crystal & space group & theory & mixing energy relative to InAl$_5$Sb$_6$ and InAl$_5$As$_6$ in the Pm structure [meV atom⁻¹] \\
\hline
InAl$_5$Sb$_5$As & Pm & r2SCAN meta-GGA & 11.80 \\